{"compound": "Sr3Pd7Al2", "space_group": "R-3m", "method": "r2SCAN", "volume per atom [Å3/atom]": 20}
{"compound": "Sr2Rh3IrAs4", "space_group": "P-4m2", "method": "r2SCAN", "volume per atom [Å3/atom]": 19}
{"compound": "Zr2TiAuC", "space_group": "P4/mmm", "method": "r2SCAN", "volume per atom [Å3/atom]": 17}
{"compound": "Ca20Ge9Si3O44", "space_group": "P1", "method": "r2SCAN", "volume per atom [Å3/atom]": 13}
{"compound": "La2Fe2Al2C", "space_group": "C2/m", "method": "r2SCAN", "volume per atom [Å3/atom]": 20}
{"compound": "Ti2MoB6", "space_group": "P6/mmm", "method": "r2SCAN", "volume per atom [Å3/atom]": 9}
{"compound": "Zr2Mo3Mn", "space_group": "R-3m", "method": "r2SCAN", "volume per atom [Å3/atom]": 18}
{"compound": "K4Mo3O7(O2)4·2H2O", "space_group": "P-1", "method": "r2SCAN", "volume per atom [Å3/atom]": 14}
{"compound": "K2Pd2Tl", "space_group": "R-3m", "method": "r2SCAN+rVV10", "volume per atom [Å3/atom]": 38}
{"compound": "SrCa3Ni8", "space_group": "R3m", "method": "r2SCAN", "volume per atom [Å3/atom]": 15}
{"compound": "K4Mn3Cl10", "space_group": "I4/mmm", "method": "r2SCAN+U+rVV10", "volume per atom [Å3/atom]": 26}
{"compound": "Mn2AsO6", "space_group": "P321", "method": "r2SCAN+U", "volume per atom [Å3/atom]": 10}
{"compound": "MoRhP2", "space_group": "P6_3/mmc", "method": "r2SCAN", "volume per atom [Å3/atom]": 14}
{"compound": "VWMn2", "space_group": "P4/mmm", "method": "r2SCAN", "volume per atom [Å3/atom]": 13}
{"compound": "La3Rh4Si4", "space_group": "I-43m", "method": "r2SCAN", "volume per atom [Å3/atom]": 20}
{"compound": "TiIrGa5", "space_group": "P4/mmm", "method": "r2SCAN", "volume per atom [Å3/atom]": 16}
{"compound": "Rb2Mg(TeO3)2", "space_group": "R-3m", "method": "r2SCAN", "volume per atom [Å3/atom]": 18}
{"compound": "V2MnRh", "space_group": "P4/mmm", "method": "r2SCAN", "volume per atom [Å3/atom]": 14}
{"compound": "YSc3", "space_group": "Pmmn", "method": "r2SCAN", "volume per atom [Å3/atom]": 27}
{"compound": "Rb2KAsF6", "space_group": "Fm-3m", "method": "r2SCAN", "volume per atom [Å3/atom]": 19}
{"compound": "Y2IrSn", "space_group": "P4/mmm", "method": "r2SCAN", "volume per atom [Å3/atom]": 23}
{"compound": "Li2CePmSe4", "space_group": "P2/m", "method": "r2SCAN", "volume per atom [Å3/atom]": 25}
{"compound": "MgCrV3S8", "space_group": "R3m", "method": "r2SCAN", "volume per atom [Å3/atom]": 19}
{"compound": "Nb3Mn8Si", "space_group": "P3m1", "method": "r2SCAN", "volume per atom [Å3/atom]": 14}